tetragonal PdAu6Cu in P4/mmm, neutral Cu-on-Pd antisite defect, 32 atoms per supercell, pure elements as reference
functional: SevenNet-0 (machine-learned potential)
energy of formation: 0.25 eV

rhombohedral ordered Hg0.2Zn0.8S0.4Te0.6 in R3m, neutral vacancy on the S sublattice (site 2 of 2), 40 atoms per supercell, pure elements as reference
functional: PBEsol
energy of formation: 3.54 eV

Sc2BiO in P4/nmm, neutral Sc vacancy (10-fold site), 32-atom cell, from the pure elements
functional: MACE-MPA-0 (machine-learned potential)
energy of formation: 1.32 eV

monoclinic ordered In0.375Ga0.5Al0.125Sb in Cm, neutral vacancy on the Ga sublattice (site 1 of 4), 48 atoms per supercell, pure elements as reference
functional: PBEsol
energy of formation: 2.09 eV